{"formula": "α-SrSiO3", "sg": "C2/c", "xc": "LDA", "computed band gap Eg [eV]": 4.71}
{"formula": "H4B2O4", "sg": "P21/c, no. 14", "xc": "r2SCAN0", "computed band gap Eg [eV]": 7.39}